Computed values

compound, system, functional, C–In bond length before bond breaking [angstrom]
otherwise clean 2×2 reconstruction of the InP(111)A face, "reaction C2H5* → C2H5(g) (desorption of a radical) at a surface In atom, adjacent to a bare phosphorus site, in-plane cell area 1.80 nm²", r2SCAN+rVV10, 2.19